Calculated properties

CCSD(T)//PBE0-D3(BJ) predicts that the gas-phase reaction Co(OAc)3 → Co(OAc)2 + OAc (remark: not checked against measurements; the program warned about an electronic state) has a BDE at 298 K of 235.0 kJ mol⁻¹.